Computed values

| Crystal | Symmetry | System | Theory | Remark | Principal ²⁹Si hyperfine value (smallest in size) [MHz] | Principal ²⁹Si hyperfine value (middle in size) [MHz] | Principal ²⁹Si hyperfine value (largest in size) [MHz] |
|---|---|---|---|---|---|---|---|
| diamond cubic Si | Fd3̄m, cubic | substitutional Ag impurity, charge +1, spin 1, about Cs symmetry, nucleus: Si with 4 Si at 2.35 to 2.36 Å, 5.84 Å from the atom with the most spin, mean of 4 alike | HSE06 hybrid DFT | the ground state is unsure; the isotropic part lacks core polarization | -2.10 | -2.22 | -5.34 |
| 4H-SiC | - | substitutional Ti impurity at the Si site paired with antisite Si on the C sublattice, 4H polytype, charge -1, spin 1/2, on the quasi-cubic site of C and the quasi-cubic site of Si, about Cs symmetry, nucleus: Si with 3 C at 1.88 to 1.89 Å and 1 Si at 2.17 Å, 3.82 Å from the atom with the most spin, mean of 2 alike | HSE06 hybrid DFT | the isotropic part lacks core polarization | -19.6 | -19.6 | -22.8 |